Calculated properties

## vacancy-compensated Ba-doped ZrO2 in the antipolar Pbca structure, 3.12% Ba on cation sites, 1.56% V_O on O sites, Zr31BaO63 SQS supercell, one configuration, matched to the polar phase's (001) plane at -1% biaxial strain, own lowest-energy orientation
r2SCAN+rVV10 results
effective coordination number (ECN) of Ba: 7.1
mean Ba bond length: 2.610 angstrom
effective coordination number (ECN) of Zr: 6.7
mean Zr bond length: 2.140 angstrom
effective coordination number (ECN) of O: 3.3
mean O bond length: 2.139 angstrom